When BaSnHf2O6 (Fm-3m, no. 225) is calculated with DFT (PBEsol), the V/N is 14.1 Å³/atom.